Calculated properties

crystal  system  functional  remark  transition level above valence band of amorphous In3GaZn2O8 (+3/+1) [eV]
Al on In's site with added H near the interface of amorphous HfO2 on amorphous In3GaZn2O8  3.3 Å into the amorphous In3GaZn2O8 from interface 1  HISS  one site in one model; includes a wider rearrangement of the stack; its depth differs with its charge; the same calculation in HSE06 missed its lab check  1.03